formula; space group; case; functional; remark; ¹⁷⁷Hf isotropic hyperfine parameter a_iso [MHz]; b(¹⁷⁷Hf) in A∥ = a + 2b [MHz]
monoclinic HfO2; -; oxygen–oxygen complex (O(i)–O(i)), charge -1, spin 1/2, about C1 symmetry, nucleus: Hf with 8 O at 2.05 to 2.33 Å, 2.16 Å from the atom with the most spin; HSE; "this charge is never the stable one; the isotropic part lacks core polarization"; -20.3; -0.64
zircon-type HfSiO4; -; vacancy–vacancy complex (V(Si)–V(O)), charge -3, spin 1/2, about Cs symmetry, nucleus: Hf with 7 O at 2.12 to 2.27 Å, with the most spin; r2SCAN on HSE06 geometries; "hardly checked against measurements for such a metal; the orbital term is left out, and may be large; the isotropic part lacks core polarization"; 286; 15.8
ordered Hf0.5Zr0.5O2; #7; vacancy–vacancy complex (V(O)–V(O)), polar orthorhombic phase, Hf and Zr in alternate (001) planes, charge +1, spin 1/2, on the O site with 1 Hf and 2 Zr at a mean 2.11 Å and the O site with 2 Hf and 2 Zr at a mean 2.19 Å, about C1 symmetry, nucleus: Hf with 7 O at 2.04 to 2.26 Å, 6.5 Å from the atom with the most spin; HSE; the isotropic part lacks core polarization; 10.8; 0.34